DFT results

OH-terminated amorphous SiO₂ (4.1 OH nm⁻²), Hf(NO3)4 adsorbed on a full inhibitor layer of (dimethylamino)trimethylsilane (bound by SiMe3(NMe2) + H* → SiC3H9* + C2H7N; 2.8 per nm²), 1.45 nm² supercell / r2SCAN+rVV10 (remark: not checked against measurements; one patch of a glass that a learned potential made; the slab has a lower form) / ΔE_ads for the molecularly adsorbed state (negative = stable) -0.72 eV
gas-phase reaction NH2Cl → NHCl + H / CCSD(T)//PBE0-D3(BJ) (remark: not checked against measurements) / bond dissociation enthalpy at 298 K 383.0 kJ mol⁻¹
gaseous [ZnCl(NH2)]2 / PBE0-D3(BJ) / magnitude of the dipole moment 0.06 D / E(HOMO) -7.93 eV / theoretical frontier orbital energy gap 6.48 eV / zero-point vibrational energy 147.3 kJ mol⁻¹ / standard molar entropy at 298 K 405 J/(mol K) / harmonic frequency of the mode with the highest IR intensity 802 cm^-1
an extra Mg atom in amorphous SiO2 of low density, mean over cells' lowest sites / HSE06 on r2SCAN geometries (remark: not checked against measurements; the glass is a bond-switching model) / (2+/0) CTL above the VBM 4.14 eV
a-Si₃N₄ surface bearing 4.3 NH₂ groups and 4.3 NH groups per nm², reaction Ru(dmbd)(CO)3 → RuC9H10O3(NH2)* (in which the surface's Si-N bond parts, with what it took from the surface in brackets; Ru(dmbd)(CO)3 = tricarbonyl(2,3-dimethylbutadiene)ruthenium) at a full inhibitor layer of acetic acid (bound by AcOH + NH2* → C2H3O2* + NH3; 4.3 per nm²), less one molecule per cell,, 1.16 nm² supercell / ωB97M-V//r2SCAN+rVV10 (remark: not checked against measurements; its edge-sharing tetrahedra may be unusually reactive; one patch of a glass that a learned potential made; the slab has a lower form) / adsorbed-product state energy with respect to the isolated reactants -0.56 eV
hydrogenated amorphous silicon carbonitride (SiCN:H) with 39% H (modelled as Si36N22C28H54), one H2O molecule, at one cell's lowest site, centred 2.09 Å from the nearest atom of the undisturbed glass, closest contact H to N 1.90 Å / rev-vdW-DF2 on r2SCAN+rVV10 geometries (remark: not checked against measurements; the glass is a bond-switching model; for the intact gas, which may also react with the glass) / E(host + dissolved gas) − E(host) − E(free gas) -0.51 eV
isolated neutral F–Rb atom pair, head-on approach along the lowest potential curve found, at the stated c.m. energy / scalar-relativistic r2SCAN (remark: not checked against measurements) / classical turning point at 1000 eV 0.4398 Å / classical turning point at 3000 eV 0.2869 Å
dissociative attachment process e + SeF₆ → F + SeF₅⁻ in the gas phase / B2GP-PLYP-D3(BJ)//ωB97X-D3(BJ) (remark: not checked against measurements) / minimum energy thermochemically required for the reaction at 0 K -1.59 eV
SrAu₅ [No. 191] / LAK (remark: not checked against measurements) / ρ₀λ product along a (constant mean free path approximation) 16.4 ×10⁻¹⁶ Ω m² / resistivity–mean free path product for transport along c, constant-λ approximation 8.38 ×10⁻¹⁶ Ω m² / orientation-averaged ρ₀λ figure of merit in the constant-mean-free-path approximation 12.4 ×10⁻¹⁶ Ω m²
the gas-phase reaction Co(CO)2(NO)(CNMe) → Co(CO)(NO)(CNMe) + CO, CNMe: methyl isocyanide / ωB97M(2)//PBE0-D3(BJ) (remark: this method missed its lab check; the functionals disagree widely; far from the other functionals) / bond dissociation enthalpy at 298 K 254.8 kJ mol⁻¹
H-covered Ru(0001) at a coverage of 4.0 H atoms/nm², starting from the clean surface, 0.76 nm² surface cell / r2SCAN+rVV10 (remark: this method missed its lab check on level shifts) / Φ 5.10 eV / Δφ vs. the unmodified surface 0.03 eV
Nb-substituted ZnO (P63mc, Zn-site dopant fraction 2.78%, dopant concentration 1.2×10²¹ cm⁻³), periodic array of neutral dopants, at the undoped r2SCAN lattice, site symmetry m, no spin-orbit coupling / HSE06 on r2SCAN geometries (remark: not checked against measurements; another form is close in energy, and other methods may prefer it) / impurity potential seen by electrons 1.05 eV from E_C at a crystal momentum transfer of 0.60 Å⁻¹ (rms matrix element × V_cell) 30 eV Å³